Calculated properties

## Co<sub>2</sub>CuNi<sub>2</sub>Pd (space group P3m1, no. 156), +2% [0001] uniaxial strain, lateral dimensions fixed
EAM (force field) results
strain energy per atom: 3.946 meV atom⁻¹
uniaxial tensile stress (negative in compression): 5.150 GPa

## C<sub>2</sub>ScTi (space group R-3m, no. 166), under uniaxial strain of +2% in the [0001] direction
SevenNet-l3i5 (machine-learned potential) results
strain energy per atom: 4.690 meV atom⁻¹
uniaxial tensile stress (negative in compression): 6.649 GPa